BaNb2O3(AsO4)2 [R-3m, no. 166] / r2SCAN / formation energy per atom -2.34 eV/atom
Cu3NbO4 [I-42m, no. 121] / r2SCAN / formation energy per atom -1.35 eV/atom
Ba2Bi2O2Te3 [C2/m, no. 12] / r2SCAN+rVV10 / formation energy per atom -1.58 eV/atom
NaMgCl3 [R-3, no. 148] / r2SCAN / formation energy per atom -2.13 eV/atom
CaSnTe2 [P4/mmm, no. 123] / r2SCAN+rVV10 / formation energy per atom -1.09 eV/atom
Cs4Cu3F10 [C2, no. 5] / r2SCAN / formation energy per atom -2.43 eV/atom
Ba2TaO3N [Cmcm] / r2SCAN / formation energy per atom -2.75 eV/atom
NbRhSn [F-43m, no. 216] / r2SCAN / formation energy per atom -0.58 eV/atom